Computed values

Task: estimate the PBEsol on HSE06 geometries result for Hg incorporated on the Al sublattice (Hg_Al) in wurtzite AlN (charge +1, spin 1, about Cs symmetry, nucleus: Al with 4 N at 1.88 to 1.90 Å, 1.9 Å from the atom with the most spin, mean of 2 alike) (remark: the isotropic part lacks core polarization).
Answer: isotropic hyperfine parameter a for ²⁷Al -6.96 MHz and axial part b of the aluminum-27 hyperfine interaction (A∥ = A_iso + 2b) 0.31 MHz